According to LDA, Ga3NPAs (P3m1) has an E_form of -0.28 eV/atom.
According to SevenNet-l3i5 (machine-learned potential), ordered CdS0.5Se0.5 (P3m1) has an E_form of -0.63 eV/atom.
Measurements on ZnS (phase not stated) find a formation enthalpy of -48.5 kcal/mol, or -1.05 eV/atom (298 K). At the PBE level, 8H-zinc(II) sulfide shows an E_form of -0.80 eV/atom.
At the PBE level, Sn2CaBaO6 (P4/mmm) shows an E_form of -2.15 eV/atom.